Within r²SCAN, Ca4InSi (space group #15) is found to have a Vzz(In) of 9.68 ×10²¹ V/m², an asymmetry parameter of the electric field gradient at In of 0.99, an unsigned quadrupole coupling constant (QCC) of In of 181 MHz, a maximum indium nuclear quadrupole resonance (NQR) frequency of 27.6 MHz, a Vzz(Si) of 7.12 ×10²¹ V/m² and an asymmetry parameter of the electric field gradient at Si of 0.11. Within r²SCAN, FePt9In2 (space group #123) is found to have a mean net atomic charge of Fe from Bader analysis of 1.07 e, a mean net atomic charge of Pt from Bader analysis of -0.37 e and a mean net atomic charge of In from Bader analysis of 1.14 e. Hf2TiPtN (space group #123) was studied in r²SCAN, where its mean net atomic charge of Hf from Bader analysis equals 1.71 e, its mean net atomic charge of Ti from Bader analysis equals 1.41 e, its mean net atomic charge of Pt from Bader analysis equals -2.75 e and its mean net atomic charge of N from Bader analysis equals -2.08 e. WMoTe3Se (space group P3m1) was studied in r2SCAN+rVV10, where its hole effective mass in the ab plane equals 0.51 m_e. C19H16F4O (space group #2) was studied in r2SCAN+rVV10, where its electron effective mass me* at 11° from a equals 2.9 m_e and its effective mass of electrons at an angle of 20° to [01−1] equals 19 m_e. Within r²SCAN, Ba2Zn3In4Ge (space group P-4m2) is found to have an unsigned quadrupole coupling constant (QCC) of Ge of 36.4 MHz and a maximum germanium nuclear quadrupole resonance (NQR) frequency of 6.06 MHz. Within r²SCAN, SrIrZnSn (space group #160) is found to have a shear elastic modulus of 29.7 GPa, a Young's modulus of 77.9 GPa, a Poisson's ratio of 0.31, a crystal density of 7.98 g/cc, an inverse volume compressibility of 65.4 GPa and an A^U of 0.94. La4Cu (space group #87) was studied in r²SCAN, where its elastic stiffness constant C11 equals 49.4 GPa, its elastic stiffness constant C12 equals 19.2 GPa, its elastic stiffness constant C13 equals 16.8 GPa, its elastic stiffness constant C33 equals 62.6 GPa, its elastic stiffness constant C44 equals 16.5 GPa and its elastic stiffness constant C66 equals 17.7 GPa. Within r²SCAN, ordered TiGe0.5Si1.5 (space group #59) is found to have an elastic stiffness constant C11 of 275 GPa, an elastic stiffness constant C12 of 95.3 GPa, an elastic stiffness constant C13 of 64.5 GPa, an elastic stiffness constant C22 of 311 GPa, an elastic stiffness constant C23 of 61.0 GPa and an elastic stiffness constant C33 of 181 GPa. Within r²SCAN, Ti2MoCo6Ni3 (space group #160) is found to have a net magnetic moment μ of 0.33 μ_B/atom. La3Al2Sn2 (space group #71) was studied in r²SCAN, where its cell volume per atom equals 29.2 Å³ per atom. La2Pt3CuZn4 (space group #115) was studied in r²SCAN, where its unscreened free-carrier plasma energy ħω_p equals 4.47 eV, its lowest unscreened intraband plasma energy over electric-field directions equals 3.73 eV, its lowest plasmon energy equals 11.82 eV, its −ε′/ε″ (633 nm) equals 0.71, its solar absorptance of an opaque sample equals 36 % and its VLT (10 nm film) equals 37 %. Within r²SCAN, La2Ir4ZnAs3 (space group #115) is found to have an elastic stiffness constant C11 of 237 GPa, an elastic stiffness constant C12 of 111 GPa, an elastic stiffness constant C13 of 135 GPa, an elastic stiffness constant C33 of 235 GPa, an elastic stiffness constant C44 of 71.9 GPa and an elastic stiffness constant C66 of 61.6 GPa. Within r²SCAN, Tb5O4(SeO3)2Cl3 (space group C2/m) is found to have a Vzz(Se) of -36.7 ×10²¹ V/m² and an asymmetry parameter of the electric field gradient at Se of 0.10. Within r²SCAN, strontium tetrahydroborate (space group #60) is found to have an electron band mass of 1.10 m_e. C4H6FKN2O6S (space group #2) was studied in r2SCAN+rVV10, where its mean net atomic charge of F from Bader analysis equals -0.67 e. Sr7Br2Cl12 (space group #174) was studied in r2SCAN+rVV10, where its conduction-band density-of-states effective mass equals 0.51 m_e, its effective conduction band density of states (300 K) equals 9.1e+18 cm⁻³, its energy of the next conduction band above the lowest one equals 0.26 eV, its effective mass of holes equals 7.4 m_e, its hole density-of-states effective mass equals 8.5 m_e and its valence-band effective DOS at 300 K equals 6.2e+20 cm⁻³. Within r²SCAN, HfIrPt2 (space group #123) is found to have an imaginary part of the interband dielectric function at 0.5 eV of 14, an imaginary part of the interband dielectric function at 0.75 eV of 22, an imaginary part of the interband dielectric function at 1 eV of 26, an imaginary part of the interband dielectric function at 1.25 eV of 26, an imaginary part of the interband dielectric function at 1.5 eV of 22 and an imaginary part of the interband dielectric function at 2 eV of 22. Tl2AgIn3F12 (space group #166) was studied in r²SCAN, where its NN In–F separation equals 2.03 Å, its NN Tl–F separation equals 2.60 Å and its NN Ag–F separation equals 2.64 Å. Within r²SCAN, La2CoCu (space group #123) is found to have a 5d-projected local density of states at the Fermi level per eV per lanthanum atom of 0.86, a 4f-projected local density of states at the Fermi level per eV per lanthanum atom of 0.12, a 3d-projected local density of states at the Fermi level per eV per cobalt atom of 0.35 and a 3d-projected local density of states at the Fermi level per eV per copper atom of 0.12. VPd3Pt3 (space group P63/m) was studied in r²SCAN, where its enthalpy of formation equals -0.28 eV atom⁻¹. Sc3NiPt2Sn3 (space group P-62m) was studied in r²SCAN, where its cell volume per atom equals 18.7 Å³ per atom. Mg3In2Al (space group #65) was studied in r²SCAN, where its bandwidth of hyperbolic dispersion equals 0.00 eV and its avg. Im ε_inter for λ from 800 to 2500 nm equals 20. Within r²SCAN, HfZr2TaN4 (space group #10) is found to have an elastic stiffness constant C11 of 489 GPa, an elastic stiffness constant C12 of 165 GPa, an elastic stiffness constant C13 of 210 GPa, an elastic stiffness constant C22 of 490 GPa, an elastic stiffness constant C23 of 208 GPa and an elastic stiffness constant C33 of 440 GPa.